## Si(110), with one H on each top Si atom versus amorphous SiO2 with 4.1 OH per nm², initial uptake of Si2H6 with no inhibitor, precursor partial pressure 10 Pa
transition-state theory on HSE06-D3(BJ)//r²SCAN+rVV10 (no better than guessing on published processes) results
remark: r2SCAN+rVV10 missed its lab check on sticking probabilities; first steps on ideal surfaces, not a film's selectivity; one patch of a glass that a learned potential made; the slab has a lower form; this approach missed its lab check on selectivity
log10 of the uptake rate on H-terminated Si(110) over that on SiO2 (400 °C): -6.8
log10 of the uptake rate on H-terminated Si(110) over that on SiO2 (500 °C): -5.8
log10 of the uptake rate on H-terminated Si(110) over that on SiO2 (600 °C): -5.0

## reaction in which H2SO5 oxidizes the Si-Si bond of the silicon model cluster Si(SiH3)(OH)2-SiH3 in water, +3 explicit H2O, [preassociated etchant] = 1 M, one-step oxidation
B3LYP-D4/C-PCM results
remark: this method missed its lab check; B3LYP-D4 and ωB97M-V disagree, so the saddle may be misplaced
Gibbs energy change at 25 °C on going from the structure at the foot of the ωB97M-V barrier to the one at its top: 88.6 kJ mol⁻¹